Computed values

Compound & System & Functional & Remark & Adsorption energy (negative if bound) [eV] \\
\hline
SiMe3(NMe2) adsorbed on amorphous SiO2 with 2.1 OSiMe3 and 2.1 OH per nm² & molecular adsorbate, areal density 0.69 nm⁻² & RPBE-D3//r2SCAN+rVV10 & not checked against measurements; one small patch, and a learned potential made the glass; the surface is metastable, as it has a lower form & -0.51 \\